Calculated properties

HSE06 gives the (011) surface plane of triclinic Mo4SrBa3O16 (P1, No. 1) (terminated by 2 O, with 2 O and Ba2Mo2 beneath, from the bulk band edges) an IP of 7.9 eV.
r2SCAN with HSE06 band edges predicts that a native oxygen interstitial (O_i) in rhombohedral IrY3O6 (R-3, No. 148) (remark: further charges may be stable) has an unpaired-spin count for q = 0 of 0.00, an unpaired-spin count for q = -1 of 1 and an unpaired-spin count for q = -2 of 0.00.
r2SCAN with HSE06 band edges gives N on O's site in beta-B2O3 (Cmc21) (site 8b at 0.21 0.13 0.35) (remark: further charges may be stable) a zero-phonon line for electron capture in charge state 0 of 7.44 eV, a reorganization energy for electron capture by the q = 0 defect of 1.34 eV, an average phonon energy for electron capture in charge state 0 of 138 meV, a S (Huang–Rhys, lower bound) for e⁻ capture at q = 0 of 9.7, a classical nonradiative multiphonon (NMP) barrier for electron capture in charge state 0 of 6.92 eV and a vertical emission energy for radiative electron capture by the 0 state of 6.10 eV.
HSE06 predicts that the (20-1) surface plane of monoclinic Al2Ag2Se3S (C2, No. 5) (Ag-terminated, with S beneath, from the bulk band edges) has an electron affinity (EA) of 3.8 eV.
r²SCAN predicts that dilute scandium on the hafnium site (Sc_Hf) in B1 HfN has a ΔH_soln (at solute saturation) of 0.03 eV and a relaxation volume ΔV_rel of -0.6 Å³ per solute atom.
HSE06 gives the (11-20) surface of Ga(IO3)3 (P63) (ending in half a plane of Ga over O, from the bulk band edges) an IP of 8.8 eV.
r²SCAN predicts that a random alloy of TaFe0.75Ru0.25P (Pnma, No. 62) has an E_mix of 14.7 meV/atom, an interaction parameter Ω of 0.235 eV per shared site, a crystallographic density Dx of 12.03 g/cm3 and a V/V_Vegard − 1 of 0.3 %.
r2SCAN+rVV10 predicts that a self-trapped hole in hexagonal WSeS (P-6m2, No. 187) (remark: no self-trapped carrier was found) has an E_trap of 0.00 eV.
r²SCAN gives the (010) surface plane of orthorhombic MgCu2SiSe4 (Pmn21, No. 31) (terminated by 2 Se, with 2 Cu beneath) an out-of-plane displacement of outer selenium atoms (positive away from the slab centre) of 0.08 angstrom.
r2SCAN+rVV10 predicts that orthorhombic TlH2SI (Pmma, No. 51) has a shortest H–S distance of 1.36 angstrom, a shortest H–I distance of 2.75 angstrom and a shortest Tl–S distance of 3.34 angstrom.
r2SCAN+rVV10 predicts that triclinic VPS4 (P-1, No. 2) has an E_exf of 16.5 meV/Å², an energy per atom required to isolate a layer from the bulk of 51 meV/atom, a single-layer ionisation potential of 6.06 eV and a monolayer electron affinity χ of 4.63 eV.
r2SCAN+rVV10 predicts that the (11-20) surface plane of rhombohedral LiO8 (R-3m, No. 166) (terminated by a half layer of O, with LiO4 beneath) has a work function of 4.8 eV.
r²SCAN predicts that a neutral sulfur vacancy (V_S) in orthorhombic HfBaS3 (Pnma, No. 62) (4c site (0.5, 0.25, 0.56), under S-rich conditions) has an energy of formation of 3.8 eV.
r²SCAN predicts that the (0001) surface plane of rhombohedral Zr5S8 (R-3m, No. 166) (terminated by 3 S, with S beneath) has a work function of 5.3 eV.
r²SCAN predicts that the (131) surface plane of orthorhombic IrMn5 (Cmmm, No. 65) (IrMn5-terminated, with IrMn5 beneath) has an out-of-plane displacement of outer iridium atoms (positive away from the slab centre) of -0.14 angstrom.
r²SCAN predicts that the (001) surface plane of monoclinic PdS2O7 (P21/c, No. 14) (terminated by O (out of SO3), with SO2 (out of SO3) and O beneath) has a γ_avg of 0.39 J/m², an occupied surface-state energy referenced to the valence band top of 0.20 eV, an energy of the lowest unoccupied surface state below the CBM of 0.94 eV and a mean tensile surface stress averaged over in-plane directions of 1.5 N/m.